Calculated properties

Within MACE-MPA-0 (machine-learned potential), Ag2AuSn (Pm) is found to have a volume per atom of 19.5 Å³/atom.
TbLa2Mn3Ge7 (Amm2) was studied in PBE, where its volume per atom equals 20.0 Å³/atom.